Simulation summary

Within PBEsol, the Al2 Li3 (0001) surface (R-3m) (14.0 Å thick film) is found to have an electronic density of states near the Fermi level (within about 0.2 eV) of 0.436 states/eV per atom.